At the r2SCAN+U level, V2HfO6 [P4_2/mnm] shows a shear modulus of 116 GPa and a Young's modulus of 300 GPa.